Q: What does HISS give for a Si dangling bond (backed by three C) with P in place of the Si near the interface of SiO2 on the polar faces of 4H-SiC (model 3) (0.7 Å into the 4H-SiC from interface 1, the Si face, (0001), of 4H-SiC against SiO2) (remark: one site in one model; shallow levels aren't counted)?
A: The most stable defect charge state at the valence-band edge of 4H-SiC is 2 e and the stable charge state at the CBM of 4H-SiC is 0.00 e.